First-principles data

Compound & System & Functional & Remark & Result \\
\hline
heavily doped InP (F-43m) with 3.12% substitution of P by O ([O] = 6.1×10²⁰ cm⁻³) & periodically repeated neutral impurity, at the pure host's r2SCAN+rVV10 lattice constants, SOC not included & TASK on r2SCAN geometries & not checked against measurements; its carriers are neither clearly free nor bound & shift of the valence band maximum on doping, referenced to the host atomic cores -0.064 eV; unfolded weight at the valence band edge E$_{v}$ 94 %; oxygen character of the valence band edge 0.9 %; valence band edge spin splitting (minority minus majority) 0.011 eV \\
Ge-doped GaN (P63mc, 2.78% of N sites substituted, 1.2×10²¹ cm⁻³) & without spin-orbit coupling, periodic arrangement of neutral dopant atoms, undoped bulk r2SCAN cell dimensions & HSE06 on r2SCAN geometries & not checked against measurements & shift of the valence band maximum on doping, referenced to the host atomic cores -0.125 eV; unfolded weight at the valence band edge E$_{v}$ 77 %; germanium character of the valence band edge 0.9 %; valence band edge spin splitting (minority minus majority) 0.019 eV; ΔE$_{CBM}$ (doped minus undoped, host cores aligned) 0.093 eV; spectral weight retained by the conduction band edge 93 % \\
4H-SiC (P63mc) with Bi on 6.25% of the Si sites (3.0×10²¹ cm⁻³) & periodic array of neutral dopants, site beside 4 C (quasi-cubic), at the undoped r2SCAN lattice, site symmetry 3m, no spin-orbit coupling & r²SCAN & not checked against measurements; another form is close in energy, and other methods may prefer it; its carriers are neither clearly free nor bound & shift of the valence band maximum on doping, referenced to the host atomic cores -0.041 eV; unfolded weight at the valence band edge E$_{v}$ 85 %; bismuth character of the valence band edge 6.4 % \\
InAs (F-43m) with S on 3.12% of the As sites (5.6×10²⁰ cm⁻³) & periodic array of neutral dopants, at the undoped r2SCAN+rVV10 lattice, no spin-orbit coupling & r²SCAN & not checked against measurements & shift of the valence band maximum on doping, referenced to the host atomic cores -0.070 eV; unfolded weight at the valence band edge E$_{v}$ 97 %; sulfur character of the valence band edge 1.1 %; ΔE$_{CBM}$ (doped minus undoped, host cores aligned) -0.099 eV; spectral weight retained by the conduction band edge 98 %; S character of the CBM 1.4 % \\
heavily doped SiGe (F-43m) with 3.12% substitution of Ge by Bi ([Bi] = 7.3×10²⁰ cm⁻³) & long-range-ordered alloy, regularly spaced neutral dopants, constrained to the pristine r2SCAN cell, no SO coupling & LAK on r2SCAN geometries & not checked against measurements & shift of the valence band maximum on doping, referenced to the host atomic cores -0.027 eV; unfolded weight at the valence band edge E$_{v}$ 99 %; bismuth character of the valence band edge 2.5 %; ΔE$_{CBM}$ (doped minus undoped, host cores aligned) -0.090 eV; spectral weight retained by the conduction band edge 86 %; Bi character of the CBM 6.8 % \\
β-Ga$_{2}$O$_{3}$ (space group C2/m) doped with 3.2×10²¹ cm⁻³ H (5.56% substitution on the O sublattice) & uncharged dopants in a regular array, each next to 3 gallium atoms (1 in tetrahedral positions), r2SCAN lattice as before doping, mirror-only site symmetry, SOC ignored & r²SCAN & not checked against measurements; another form is close in energy, and other methods may prefer it; its carriers are neither clearly free nor bound & shift of the valence band maximum on doping, referenced to the host atomic cores -0.099 eV; unfolded weight at the valence band edge E$_{v}$ 82 %; hydrogen character of the valence band edge 0.1 %; ΔE$_{CBM}$ (doped minus undoped, host cores aligned) 0.413 eV; spectral weight retained by the conduction band edge 89 %; H character of the CBM 3.1 % \\
cubic In$_{2}$O$_{3}$ (Ia-3) doped with 1.9×10²¹ cm⁻³ Ga (6.25% of the In sites) & charge-neutral periodic doping, site bonded to 6 oxygen atoms, cell fixed to the undoped r2SCAN lattice, dopant site symmetry -3, no spin-orbit interaction & r²SCAN & not checked against measurements; another form is close in energy, and other methods may prefer it & shift of the valence band maximum on doping, referenced to the host atomic cores 0.028 eV; unfolded weight at the valence band edge E$_{v}$ 96 %; gallium character of the valence band edge 0.5 %; ΔE$_{CBM}$ (doped minus undoped, host cores aligned) -0.017 eV; spectral weight retained by the conduction band edge 100 %; Ga character of the CBM 3.2 % \\
V-doped 2H-WSe$_{2}$ (P63/mmc) with 3.12% of W sites substituted (5.0×10²⁰ cm⁻³) & bulk layered structure, periodically repeated neutral impurities, r2SCAN+rVV10 lattice of the pure host, spin-orbit coupling not included & LAK on r2SCAN+rVV10 geometries & not checked against measurements & shift of the valence band maximum on doping, referenced to the host atomic cores 0.073 eV; unfolded weight at the valence band edge E$_{v}$ 96 %; vanadium character of the valence band edge 7.2 %; ΔE$_{CBM}$ (doped minus undoped, host cores aligned) 0.026 eV; spectral weight retained by the conduction band edge 99 %; V character of the CBM 3.6 % \\
GaAs (F-43m) with Be on 6.25% of the Ga sites (1.4×10²¹ cm⁻³) & periodic array of neutral dopants, at the undoped r2SCAN lattice, no spin-orbit coupling & r²SCAN & not checked against measurements & shift of the valence band maximum on doping, referenced to the host atomic cores 0.080 eV; unfolded weight at the valence band edge E$_{v}$ 99 %; beryllium character of the valence band edge 1.0 %; ΔE$_{CBM}$ (doped minus undoped, host cores aligned) 0.157 eV; spectral weight retained by the conduction band edge 98 %; Be character of the CBM 1.4 % \\
cerium-doped R3m InGaZnO$_{4}$ with a dopant concentration of 3.1×10²¹ cm⁻³ (25% of the indium sites) & gallium and zinc occupying different crystal layers, neutral dopant superlattice, r2SCAN cell parameters of the undoped host, SOC excluded & HSE06 on r2SCAN geometries & not checked against measurements & shift of the valence band maximum on doping, referenced to the host atomic cores -0.020 eV; unfolded weight at the valence band edge E$_{v}$ 94 %; cerium character of the valence band edge 0.6 %; valence band edge spin splitting (minority minus majority) 0.002 eV; ΔE$_{CBM}$ (doped minus undoped, host cores aligned) 0.342 eV; spectral weight retained by the conduction band edge 88 % \\
GaAs (F-43m) with Cd on 6.25% of the Ga sites (1.4×10²¹ cm⁻³) & periodic array of neutral dopants, at the undoped r2SCAN lattice, no spin-orbit coupling & r²SCAN & not checked against measurements & shift of the valence band maximum on doping, referenced to the host atomic cores 0.171 eV; unfolded weight at the valence band edge E$_{v}$ 92 %; cadmium character of the valence band edge 4.3 %; ΔE$_{CBM}$ (doped minus undoped, host cores aligned) 0.131 eV; spectral weight retained by the conduction band edge 94 %; Cd character of the CBM 1.2 % \\
3C-SiC (F-43m) with As on 1.56% of the Si sites (7.6×10²⁰ cm⁻³) & periodic array of neutral dopants, at the undoped r2SCAN lattice, no spin-orbit coupling & r²SCAN & not checked against measurements & shift of the valence band maximum on doping, referenced to the host atomic cores -0.025 eV; unfolded weight at the valence band edge E$_{v}$ 99 %; arsenic character of the valence band edge 0.2 %; ΔE$_{CBM}$ (doped minus undoped, host cores aligned) -0.036 eV; spectral weight retained by the conduction band edge 100 %; As character of the CBM 2.1 % \\
SnO2 (P42/mnm) with F on 1.04% of the O sites (5.7×10²⁰ cm⁻³) & periodic array of neutral dopants, at the undoped r2SCAN lattice, no spin-orbit coupling & TASK on r2SCAN geometries & not checked against measurements & shift of the valence band maximum on doping, referenced to the host atomic cores -0.020 eV; unfolded weight at the valence band edge E$_{v}$ 97 %; fluorine character of the valence band edge 0.0 %; ΔE$_{CBM}$ (doped minus undoped, host cores aligned) -0.064 eV; spectral weight retained by the conduction band edge 99 %; F character of the CBM 0.2 % \\
InAs (space group F-43m) doped with Si to 1.1×10²¹ cm⁻³ (6.25% substitution of As) & periodically repeated neutral impurity, at the pure host's r2SCAN+rVV10 lattice constants, SOC not included & HSE06 on r2SCAN geometries & not checked against measurements & shift of the valence band maximum on doping, referenced to the host atomic cores 0.171 eV; unfolded weight at the valence band edge E$_{v}$ 95 %; silicon character of the valence band edge 6.3 %; ΔE$_{CBM}$ (doped minus undoped, host cores aligned) 0.180 eV; spectral weight retained by the conduction band edge 98 %; Si character of the CBM 2.7 % \\
Ge (Fd-3m) with N on 1.85% of the Ge sites (8.1×10²⁰ cm⁻³) & periodic array of neutral dopants, at the undoped r2SCAN lattice, no spin-orbit coupling, conduction band edge taken at L & HSE06 on r2SCAN geometries & not checked against measurements; its carriers are neither clearly free nor bound & shift of the valence band maximum on doping, referenced to the host atomic cores -0.065 eV; unfolded weight at the valence band edge E$_{v}$ 93 %; nitrogen character of the valence band edge 1.5 % \\
SnO2 (P42/mnm) with Br on 2.08% of the O sites (1.1×10²¹ cm⁻³) & periodic array of neutral dopants, at the undoped r2SCAN lattice, site symmetry m, no spin-orbit coupling & r²SCAN & not checked against measurements; another form is close in energy, and other methods may prefer it & shift of the valence band maximum on doping, referenced to the host atomic cores -0.029 eV; unfolded weight at the valence band edge E$_{v}$ 89 %; bromine character of the valence band edge 2.2 %; ΔE$_{CBM}$ (doped minus undoped, host cores aligned) -0.009 eV; spectral weight retained by the conduction band edge 98 %; Br character of the CBM 1.3 % \\
Si$_{3}$Ge (space group P-4m2) in which Bi replaces 2.08% of the Si atoms (7.5×10²⁰ cm⁻³) & ordered alloy, periodic array of neutral dopants, site beside 2 Si and 2 Ge, at the undoped r2SCAN lattice, site symmetry mm2, no spin-orbit coupling & HSE06 on r2SCAN geometries & not checked against measurements; another form is close in energy, and other methods may prefer it & shift of the valence band maximum on doping, referenced to the host atomic cores -0.025 eV; unfolded weight at the valence band edge E$_{v}$ 98 %; bismuth character of the valence band edge 2.8 %; ΔE$_{CBM}$ (doped minus undoped, host cores aligned) -0.054 eV; spectral weight retained by the conduction band edge 98 %; Bi character of the CBM 1.9 % \\
β-phase Ga$_{2}$O$_{3}$ (C2/m) doped on O sites to H/(H + O) = 1.67 at.% (9.5×10²⁰ H atoms/cm³) & uncharged dopants in a regular array, each next to 3 gallium atoms (1 in tetrahedral positions), r2SCAN lattice as before doping, mirror-only site symmetry, SOC ignored & TASK on r2SCAN geometries & not checked against measurements; another form is close in energy, and other methods may prefer it & shift of the valence band maximum on doping, referenced to the host atomic cores -0.026 eV; unfolded weight at the valence band edge E$_{v}$ 93 %; hydrogen character of the valence band edge 0.1 %; ΔE$_{CBM}$ (doped minus undoped, host cores aligned) 0.056 eV; spectral weight retained by the conduction band edge 96 %; H character of the CBM 0.9 % \\
heavily doped SiGe (F-43m) with 0.926% substitution of Ge by Sb ([Sb] = 2.2×10²⁰ cm⁻³) & long-range-ordered alloy, regularly spaced neutral dopants, constrained to the pristine r2SCAN cell, no SO coupling & TASK on r2SCAN geometries & not checked against measurements & shift of the valence band maximum on doping, referenced to the host atomic cores -0.014 eV; unfolded weight at the valence band edge E$_{v}$ 100 %; antimony character of the valence band edge 0.6 %; ΔE$_{CBM}$ (doped minus undoped, host cores aligned) -0.030 eV; spectral weight retained by the conduction band edge 99 %; Sb character of the CBM 1.7 % \\
SiGe (F-43m) with Pb on 3.12% of the Ge sites (7.3×10²⁰ cm⁻³) & ordered alloy, periodic array of neutral dopants, at the undoped r2SCAN lattice, no spin-orbit coupling & r²SCAN & not checked against measurements & shift of the valence band maximum on doping, referenced to the host atomic cores 0.048 eV; unfolded weight at the valence band edge E$_{v}$ 97 %; lead character of the valence band edge 3.6 %; ΔE$_{CBM}$ (doped minus undoped, host cores aligned) 0.000 eV; spectral weight retained by the conduction band edge 98 %; Pb character of the CBM 2.1 % \\
heavily doped GaAs (F-43m) with 3.7% substitution of As by Si ([Si] = 8.1×10²⁰ cm⁻³) & without spin-orbit coupling, periodic arrangement of neutral dopant atoms, undoped bulk r2SCAN cell dimensions & r²SCAN & not checked against measurements & shift of the valence band maximum on doping, referenced to the host atomic cores 0.124 eV; unfolded weight at the valence band edge E$_{v}$ 94 %; silicon character of the valence band edge 4.9 %; ΔE$_{CBM}$ (doped minus undoped, host cores aligned) 0.089 eV; spectral weight retained by the conduction band edge 94 %; Si character of the CBM 0.6 % \\
heavily tellurium-doped 3C-SiC (F-43m, doping concentration 1.5×10²¹ cm⁻³, 3.12% C-site substitution) & without spin-orbit coupling, periodic arrangement of neutral dopant atoms, undoped bulk r2SCAN cell dimensions & HSE06 on r2SCAN geometries & not checked against measurements & shift of the valence band maximum on doping, referenced to the host atomic cores 0.064 eV; unfolded weight at the valence band edge E$_{v}$ 87 %; tellurium character of the valence band edge 12 %; ΔE$_{CBM}$ (doped minus undoped, host cores aligned) -0.276 eV; spectral weight retained by the conduction band edge 98 %; Te character of the CBM 4.3 % \\
niobium-doped R3m InGaZnO$_{4}$ with a dopant concentration of 1.4×10²¹ cm⁻³ (11.1% of the gallium sites) & non-SOC calculation, crystal with distinct Ga and Zn layers, ordered array of charge-neutral dopants, local symmetry C$_{s}$, undoped lattice constants from r2SCAN & TASK on r2SCAN geometries & not checked against measurements; another form is close in energy, and other methods may prefer it & shift of the valence band maximum on doping, referenced to the host atomic cores -0.065 eV; unfolded weight at the valence band edge E$_{v}$ 96 %; niobium character of the valence band edge 0.3 %; valence band edge spin splitting (minority minus majority) 0.008 eV; ΔE$_{CBM}$ (doped minus undoped, host cores aligned) 0.012 eV; spectral weight retained by the conduction band edge 96 % \\
InGaZnO4 (R3m) with Zr on 11.1% of the Ga sites (1.4×10²¹ cm⁻³) & crystal with Ga and Zn in separate layers, periodic array of neutral dopants, at the undoped r2SCAN lattice, no spin-orbit coupling & HSE06 on r2SCAN geometries & not checked against measurements & shift of the valence band maximum on doping, referenced to the host atomic cores -0.052 eV; unfolded weight at the valence band edge E$_{v}$ 95 %; zirconium character of the valence band edge 0.2 %; ΔE$_{CBM}$ (doped minus undoped, host cores aligned) -0.079 eV; spectral weight retained by the conduction band edge 96 %; Zr character of the CBM 0.9 % \\